Simulation summary

OH-terminated amorphous SiO2 (4.1 OH nm⁻²), tris(acetylacetonato)ruthenium adsorbed on a full inhibitor layer of acetic acid (bound by AcOH + OH* → C2H3O2* + H2O; 3.4 per nm²), 1.45 nm² supercell
functional: r2SCAN+rVV10
remark: not checked against measurements; crowded by its periodic images; one patch of a glass that a learned potential made; the slab has a lower form
ΔE_ads for the molecularly adsorbed state (negative = stable): -1.28 eV